ordered Cd₀.₂Zn₀.₈Se [I4̄m2, tetragonal], -2% (100) biaxial strain; GGA-PBEsol; reciprocal of the direction-averaged inverse hole effective mass 0.214 mₑ; strain energy 6.916 meV/atom; mean in-plane stress σ∥ (positive = tensile) -2.250 GPa